Computed values

## intermetallic DyCu4Al8 [I4/mmm]
r²SCAN results
mean Bader atomic volume of dysprosium: 16.9 Å^3
mean Bader atomic volume of copper: 18.4 Å^3
mean Bader atomic volume of aluminum: 12.9 Å^3

## magnesium palladium silicide MgPdSi2 [P21/m]
r²SCAN results
bare Drude plasma energy: 5.45 eV
minimum unscreened ħω_p over polarizations: 2.66 eV
lowest-energy plasmon: 17.15 eV
solar-weighted absorptance of an optically thick sample: 44 %
luminous transmittance T_lum for a 10 nm thin film: 26 %
hyperbolic spectral bandwidth Δ(ħω): 0.57 eV